## alpha-alumina, carbon–oxygen defect pair (C_{Al}–Oᵢ), charge -1, C1 symmetry, atom: the defect's O, with 1 C as neighbours
r2SCAN meta-GGA results
on-site force constant along the stiffest axis (all other atoms fixed): 108.1 eV/Å²
second-largest eigenvalue of the single-atom Hessian (all other atoms frozen): 17.5 eV/Å²
lowest eigenvalue of the single-atom Hessian (all other atoms frozen): 10.6 eV/Å²

## m-zirconia, yttrium–hydrogen defect pair (Y_{Zr}–Hᵢ), charge 0, C1 symmetry, atom: the defect's H, with 1 O, 1 Zr and 1 Y as neighbours
r2SCAN meta-GGA results
on-site force constant along the stiffest axis (all other atoms fixed): 44.0 eV/Å²
second-largest eigenvalue of the single-atom Hessian (all other atoms frozen): 2.64 eV/Å²
lowest eigenvalue of the single-atom Hessian (all other atoms frozen): 1.89 eV/Å²
harmonic ZPE(H) − ZPE(D): 88 meV

## beta-Si3N4 (P63/m), C on N's site, charge 0, C3h symmetry, atom: the defect's C, with 3 Si as neighbours
r2SCAN meta-GGA results
on-site force constant along the stiffest axis (all other atoms fixed): 36.2 eV/Å²
second-largest eigenvalue of the single-atom Hessian (all other atoms frozen): 36.2 eV/Å²
lowest eigenvalue of the single-atom Hessian (all other atoms frozen): 8.34 eV/Å²

## hafnon (hafnium silicate), silicon–hydrogen defect pair (Si_{Hf}–Hᵢ), charge +1, C1 symmetry, atom: the defect's H, with 1 O as neighbours
r2SCAN meta-GGA results
on-site force constant along the stiffest axis (all other atoms fixed): 34.1 eV/Å²
second-largest eigenvalue of the single-atom Hessian (all other atoms frozen): 5.17 eV/Å²
lowest eigenvalue of the single-atom Hessian (all other atoms frozen): 1.72 eV/Å²
harmonic ZPE(H) − ZPE(D): 86 meV